Computed values

- Ti4Re3Al in Im-3m: DFT-r2SCAN D<sub>calc</sub> 10.66 g/cc, cohesive energy per atom 6.10 eV atom⁻¹, D(E<sub>F</sub>) 0.98 per eV per atom
- zirconium(IV) sulfate in P-3m1, #164: DFT-PBEsol D<sub>calc</sub> 3.09 g/cc [lab value: Zr(SO4)2 (α, Pnma): density 3.71 g/cm³ (single crystal, direct density measurement)]
- Ta-Pt-Tl compound TaPtTl in F-43m, #216: DFT-r2SCAN D<sub>calc</sub> 15.61 g/cc, signed distance to the hull of all other phases (positive above) 318 meV atom⁻¹, cohesive energy per atom 5.38 eV atom⁻¹
- bismuth(III) oxide in P-3m1, #164: r²SCAN+rVV10 D<sub>calc</sub> 10.22 g/cc, signed distance to the hull of all other phases (positive above) 89 meV atom⁻¹, cohesive energy per atom 3.98 eV atom⁻¹ [lab value: Bi2O3 (P21/c): cohesive energy 1735.6 kJ/mol (298 K, standard enthalpy of atomisation); Bi2O3 (monoclinic, P21/c): density 9200 kg/m³]
- Li6NHBr2 in Fm-3m: r²SCAN+D4 D<sub>calc</sub> 2.47 g/cc, signed distance to the hull of all other phases (positive above) 77 meV atom⁻¹
- Li<sub>4</sub>ZnO<sub>3</sub> (lithium zinc oxide) in I-4m2, #119: r²SCAN+D4 D<sub>calc</sub> 3.30 g/cc, signed distance to the hull of all other phases (positive above) 46 meV atom⁻¹
- NaAs (sodium arsenide) in P2<sub>1</sub>2<sub>1</sub>2<sub>1</sub>, #19: r²SCAN+rVV10 D<sub>calc</sub> 3.44 g/cc, signed distance to the hull of all other phases (positive above) 6 meV atom⁻¹, cohesive energy per atom 2.60 eV atom⁻¹
- Sr2BiTaO6 in P21/c: DFT-r2SCAN D<sub>calc</sub> 7.48 g/cc, cohesive energy per atom 5.86 eV atom⁻¹
- MgMo<sub>3</sub>SeS<sub>3</sub> in P1, #1: DFT-r2SCAN D<sub>calc</sub> 5.46 g/cc, signed distance to the hull of all other phases (positive above) 16 meV atom⁻¹, cohesive energy per atom 4.69 eV atom⁻¹
- Ge2SeI2 in R-3m: r²SCAN+D4 D<sub>calc</sub> 5.30 g/cc
- BaAl<sub>2</sub>Te<sub>4</sub> (barium aluminum telluride) in P4/nbm, #125: r²SCAN+rVV10 D<sub>calc</sub> 4.73 g/cc, signed distance to the hull of all other phases (positive above) -70 meV atom⁻¹, cohesive energy per atom 3.86 eV atom⁻¹
- Rh<sub>6</sub>BiSbAs<sub>3</sub> in P-6m2, #187: DFT-r2SCAN D<sub>calc</sub> 10.80 g/cc, signed distance to the hull of all other phases (positive above) 78 meV atom⁻¹, cohesive energy per atom 4.61 eV atom⁻¹, D(E<sub>F</sub>) 0.39 per eV per atom